Computed values

- Cs3RbAg2Bi2 (Pm), neutral Ar interstitial, 32-atom cell: DFT-r2SCAN largest shift of a host atom 1.208 Å
- (1 0 0)-oriented Pd8SbSe2 surface (C2/m, No. 12), 13.9 Å film: DFT-r2SCAN density of states within about 0.2 eV of the Fermi level 0.444 states/eV per atom
- (11-20)-oriented CIrV2 surface (R3m, No. 160), 4.2 Å film: DFT-HSE06 density of states within about 0.2 eV of the Fermi level 0.687 states/eV per atom
- CsHgRbTe (F-43m, No. 216), substitutional Sb impurity at the Te site, 1 in 8: AM05 (remark: doubtful: differences from other cells or methods may come from unequal k-meshes, smearings or other settings) largest spin moment on one atom 0.276 μB
- PtRh2Ru (I-4m2, No. 119), neutral Pt antisite on the Rh site (site 1 of 2), 32-atom cell, from the pure elements: DFT-r2SCAN formation energy -0.07 eV
- CoCNO2H5Cl2 (C2/c, No. 15), neutral O-site vacancy, 48-atom cell, from the pure elements: rVV10 (remark: doubtful: the cell isn't fully relaxed) formation energy 3.67 eV
- Br2CoH4O2 (C2/m, No. 12), substitutional I impurity at the Br site, 1 in 6: DFT-HSE06 calculated gap between filled and empty levels 3.736 eV, net spin moment of the cell 9 μB, largest spin moment on one atom 2.675 μB
- (1 1 0)-oriented CuMg4O5 surface (I4/mmm, No. 139), 4.2 Å film: DFT-HSE06 magnetic moment 0.10 μB/atom
- Y5Si3 (P63/mcm), W substituting for Si, 1 in 12: DFT-PBEsol density of states within about 0.4 eV of the Fermi level 0.709 states/eV per atom
- cubic Laves phase Cr2Nb, substitutional Sb impurity at the Cr site, 1 in 16: DFT-HSE06 substitution energy -1.41 eV
- CrO2Sn (P6_3/mmc, No. 194), substitutional Bi impurity at the Sn site, 1 in 8: DFT-r2SCAN density of states within about 0.4 eV of the Fermi level 0.110 states/eV per atom, spin polarisation near the Fermi level 3.28 %, net spin moment of the cell 23.76 μB, largest spin moment on one atom 2.637 μB
- ordered Al0.75Ga0.25O (C2, No. 5): DFT (LDA) (remark: doubtful: it includes the strain energy of another functional's geometry) formation energy -2.45 eV/atom